Computed values

WC predicts that a thin film exposing the (0001) face of Co (~14 Å thick, outermost Co replaced by Pd) has a density of states within about 0.2 eV of the Fermi level of 0.965 states/eV per atom, a spin polarisation near the Fermi level of -61.46 % and a largest spin moment on one atom of 1.763 μB. PET-OMat-S (machine-learned potential) predicts that the (010) surface of CaSn [Cmcm] (22.6 Å film) has a surface energy of 0.4 J/m². DFT-r2SCAN predicts that the (11-20) Co2NiSi6 surface [No. 164] (film thickness 7.5 Å) has a density of states within about 0.2 eV of the Fermi level of 0.508 states/eV per atom. r2SCAN+D3(BJ)-ATM gives the Cl_Te defect in PtSTe [No. 164] (substituted fraction x = 1/8) a density of states within about 0.4 eV of the Fermi level of 0.291 states/eV per atom. SevenNet-0 (machine-learned potential) predicts that the (101) BaCu2As2 surface [No. 139] (film thickness 11.8 Å) has a surface energy of 0.4 J/m². DFT-PBEsol gives Rh2O3(II)-type In2O3 a mean electron effective mass of 0.13 electron masses. Experimentally, In2O3 (Ia-3) has an electron mass of 0.3 m_e (crystalline). HSE06@PBE gives a neutral O vacancy (next to 1 Ge) in Hf2GeSiO8 [I-4m2] (36-atom cell) a calculated widest gap near the Fermi level of 4.985 eV and a calculated gap between filled and empty levels of 4.985 eV. DFT-PBE predicts that Hf2S [No. 194] has a formation energy of -1.0 eV per atom. DFT-PBEsol predicts that GeSi4C [No. 156] (remark: without LO-TO splitting) has a highest zone-center phonon frequency of 728 cm⁻¹. PBEsol+U gives the (110) anatase TiO2 surface [No. 141] (film thickness 6.6 Å) an electron affinity of 3.9 eV. When TiO2 (anatase, I41/amd) is measured, the electron affinity is 4.1 eV (conduction band minimum relative to vacuum). DFT-r2SCAN predicts that the V_C⁰ defect (4-fold site) in InAl3C3 [No. 187] (28-atom supercell) has a density of states within about 0.4 eV of the Fermi level of 0.165 states/eV per atom. PBE+D3(BJ) gives a two-dimensional crystal of Sn3S3TeSe2 (remark: doubtful) an ionization potential of 6.1 eV. MACE-MPA-0 (machine-learned potential) gives the Li_i⁰ defect in cubic ZnIn2S4 [No. 227] (28-atom cell, μ_i = μ_i(pure element)) a formation energy of -0.9 eV. DFT-PBE gives MoGeSi [No. 31] a lattice constant a of 3.410 Å, a lattice constant b of 6.248 Å, a lattice constant c of 8.523 Å, a density of 7.192 g/cm³, a mean distance to the nearest neighbour of 2.557 Å and a shortest distance between two atoms of 2.493 Å. DFT-PBEsol predicts that a neutral P-on-Sb antisite in In4P3Sb [I-42m] (32-atom cell, from the pure elements) has a formation energy of -0.3 eV. PET-MAD-S 1.6 (machine-learned potential) predicts that Ga substituting for Al (site 2 of 3) in ReAl6 [Cmcm] (1 in 24) has a substitution energy of 0.1 eV.